| Formula | Space group | Case | Functional | Remark | Result |
|---|---|---|---|---|---|
| interstitial H near the interface of Al2O3 on As-terminated In0.5Ga0.5As(001) | - | 0.3 Å into the amorphous Al2O3 from interface 2, the lower As-terminated (001) face of In0.5Ga0.5As against Al2O3, bonded to 1 O at charge +1, bonded to 2 Al at charge -1 | TASK | one site in one model; includes a wider rearrangement of the stack; the H stays a proton, with its electrons on the stack's own atoms; its depth differs with its charge; the same calculation in HSE06 missed its lab check | Hubbard U of the defect level, U_eff, with q = 0 as the middle charge state -1.13 eV |
| H2O adsorbed on α-cristobalite SiO2(101) with 4.9 F per nm² | - | coverage 0.61 per nm², intact | CCSD(T)-corrected RPA+rSE//r²SCAN+rVV10 | not checked against measurements | ΔE_ads (negative means binding) -0.28 eV |
| monoclinic hafnium dioxide | P2_1/c, monoclinic | P_Hf, charge -1, P relaxed off the site, no free-carrier scattering, 1e20 defects/cm³, averaged over directions | HSE06 (partly with r²SCAN force constants) + T-matrix and Boltzmann transport | the same calculation in r2SCAN missed its lab check on dopants that give free carriers; the defect's scattering is probably a little low; the host's anharmonic force constants fit less well than usual | lattice thermal conductivity at 300 K with a boundary scattering length of 20 nm 4.66 W m⁻¹ K⁻¹; lattice thermal conductivity at 300 K with a boundary scattering length of 100 nm 7.01 W m⁻¹ K⁻¹; lattice thermal conductivity at 300 K with a boundary scattering length of 1000 nm 9.71 W m⁻¹ K⁻¹ |
| bond scission of adsorbed CH3C(CH)(CH3)NH2 that gives CH3C(C)(CH3)NH2* and H* on cobalt (0001) | - | - | harmonic transition-state theory on optB88-vdW//rev-vdW-DF2 | the same calculation in rev-vdW-DF2 missed its lab check on barriers | log10 k_fwd (s⁻¹) at 200 °C 10.8; log10 k_fwd (s⁻¹) at 300 °C 11.2; log10 k_fwd (s⁻¹) at 400 °C 11.5; log10 of the site-normalized backward rate constant in s⁻¹ at unit coverages, 300 °C 8.6 |